First-principles data

Compound	System	Theory	Remark	Energy of the reaction-path starting point relative to the neutral dangling bond and HCl at infinite separation [eV]
silicon dangling bond back-bonded to three silicon atoms near the interface of Al<sub>2</sub>O<sub>3</sub> with Si(001)	0.5 Å into the Si from interface 2, the lower (001) face of Si against Al2O3, total charge 0, reaction: among the atoms of Si• + HCl, a step that breaks O-H	RPBE	one path at one site in one model; the start was held apart, and is no minimum; the start differs between HSE06 and r2SCAN; not checked against measurements	0.83